Simulation summary

B3LYP-D4/C-PCM with no outer waters predicts that aqueous [Y(NH2O)(H2O)6]²⁺ (distorted dodecahedral, singlet, ligand bound by 1 O on N and 1 amine N; ligand, in any protonation state: hydroxylamine) has a bond length from Y to the ligand's O on N of 2.185 Å, a length of the bond between Y and the amine N of the ligand of 2.371 Å, a shortest Y–O(water) distance of 2.401 Å and a maximum Y–O(water) bond length of 2.452 Å.